First-principles data

| Crystal | Symmetry | Case | Functional | Result |
|---|---|---|---|---|
| BeZnGe2As4 | I-4 | (102) surface | DFT (r2SCAN) | surface energy σ 0.84 J/m^2 |
| Sn8Po(CN)(SCN)7F8 | #8 | - | r²SCAN+rVV10 | magnetic moment per atom 0.00 Bohr magnetons per atom |